Simulation summary

ZrNbSn (I4/mmm) was studied in r²SCAN, where its Zr 4d orbital occupancy per atom equals 3.1, its occupied Zr 4d band centre relative to E_F equals -1.67 eV, its Nb 4d orbital occupancy per atom equals 4.3, its occupied Nb 4d band centre relative to E_F equals -1.77 eV, its Sn 5s orbital occupancy per atom equals 1.3 and its occupied Sn 5s band centre relative to E_F equals -8.04 eV.
Within r²SCAN, Sc3Hf2TaN6 (C2/m) is found to have an unscreened Drude plasma frequency ħω_p of 5.85 eV, a lowest principal unscreened plasma frequency of 5.31 eV, a ħω of the lowest plasmon of 2.71 eV, a width of the transparent window on the high-energy side of the plasmon of 0.00 eV, a plasmonic figure of merit −ε′/ε″ at 633 nm of 3.6 and a percentage of solar radiation absorbed by an opaque slab of 26 %.
Within r²SCAN, La2PtAl3 (R-3m) is found to have a shear modulus G of 44.5 GPa, a modulus of elasticity in tension of 114 GPa, a lateral contraction ratio ν of 0.28, a ρ_calc of 7.24 g/cm^3, a K of 88.2 GPa and a Ranganathan–Ostoja-Starzewski anisotropy index of 0.19.
Within r2SCAN+rVV10, C14H8Br2S2 (C2/c) is found to have an occupied Br 4p band center relative to the valence band maximum of -3.06 eV.